DFT results

[SevenNet-0 (machine-learned potential)] Mg2GeSiN4 (Pc, monoclinic), neutral Si on the Ge site, 32-atom cell, chemical potentials of the pure elements: defect formation enthalpy ΔHf = -2.3 eV
[PET-OMat-S (machine-learned potential)] Rh2As (Fm-3m), neutral Rh-on-As antisite, 24-atom cell, As-rich: defect formation enthalpy ΔHf = 4.3 eV
[PBEsol] Ba2SrTi3O9 (P4mm, tetragonal), neutral missing Ti atom (site 3 of 3), 30-atom cell, chemical potentials of the pure elements: defect formation enthalpy ΔHf = 14.5 eV
[optB88-vdW] SnSb2S2Te2 (R3m, rhombohedral), neutral Sb on the Te site (3-fold site), 28-atom cell, chemical potentials of the pure elements (remark: doubtful: it includes the strain energy of another functional's geometry): defect formation enthalpy ΔHf = 0.0 eV
[vdW-DF-C09] RuNiGe4 (R-3m, rhombohedral), neutral missing Ni atom, 24-atom cell, chemical potentials of the pure elements (remark: doubtful: it includes the strain energy of another functional's geometry): defect formation enthalpy ΔHf = 0.9 eV
[PET-OMat-S (machine-learned potential)] MoFe2B4 (Immm), neutral B vacancy (5-fold site), 35-atom cell, from the pure elements: defect formation enthalpy ΔHf = 0.6 eV
[SevenNet-l3i5 (machine-learned potential)] InAl4Sb5 (P1, triclinic), neutral missing Sb atom (site 3 of 5), 30-atom cell, chemical potentials of the pure elements: defect formation enthalpy ΔHf = 1.8 eV
[PBEsol] alpha-Sn (Fd-3m, cubic), neutral lattice vacancy, 32-atom cell, chemical potentials of the pure elements (remark: doubtful): defect formation enthalpy ΔHf = 1.9 eV [expt.: Sn (β, I41/amd): vacancy formation energy = 0.51 eV]
[LAK] InAl3Sb4 (Pmm2, orthorhombic), neutral Li at an interstitial site, 32-atom cell, chemical potentials of the pure elements (remark: doubtful: it includes the strain energy of another functional's geometry): defect formation enthalpy ΔHf = 0.6 eV
[PET-OMat-S (machine-learned potential)] InGaN2 (P3m1, trigonal), neutral In on the Ga site, 36-atom cell, chemical potentials of the pure elements: defect formation enthalpy ΔHf = 0.9 eV
[PBEsol] Al5PAs2Sb2 (Cm), neutral Al vacancy (next to 1 As, 1 P and 2 Sb), 30-atom cell, from the pure elements (remark: doubtful: it includes the strain energy of another functional's geometry): defect formation enthalpy ΔHf = 3.0 eV
[PBEsol] AlB2-type YB2 (P6/mmm), neutral O interstitial, 24-atom cell, Y-rich: defect formation enthalpy ΔHf = -2.3 eV